Computed values

Compound	Space group	Case	Method	Strain energy [meV per atom]	⟨σ∥⟩ (tension positive) [GPa]
trigonal Ti-Ta-Nb-Mo compound TiTaNbMo6	P312, No. 149	+0.75% equibiaxial strain in (0001)	MACE-MPA-0 (machine-learned potential)	1.754	2.302